Computed values

Compound	System	Method	Remark	log k (base 10, k in s⁻¹) for the surface reaction from the adsorbed state at 250 °C
OH-terminated amorphous HfO2 (6.7 OH nm⁻²)	reaction O-H* + Hf(NMe2)4 → O-Hf(NMe2)3* + HNMe2 (Hf(NMe2)4 = tetrakis(dimethylamido)hafnium) at a full inhibitor layer of (3-aminopropyl)triethoxysilane (bound by APTES + H* → SiC7H18NO2* + C2H6O; 1.7 per nm²), lateral cell area 1.19 nm², under 10 Pa of gas	transition-state theory on ωB97M-V//r2SCAN+rVV10	not checked against measurements; from a constrained structure, not a true saddle; one patch of a glass that a learned potential made; the true top may be higher; with estimated vibrations	-4.2